- low-cristobalite SiO2 (101) facet terminated by single silanols at 4.9/nm², O atom (in C3H11AlNO3; bonded to 2 O) of the adsorbed product of the step O-AlH2(NMe3)* + O3 → O-AlH(NMe3)(OOOH)* (earlier: AlH3(NMe3) binds at O-H and loses H as H2), coverage = 0.61/nm2: r2SCAN+rVV10 (remark: the product may have lower forms) smallest bond length d(O–O) 1.43 angstrom, maximum bond distance r_max(O–O) 1.44 angstrom, vertical offset Δz from the highest non-H atom of the pre-adsorption surface 2.6 angstrom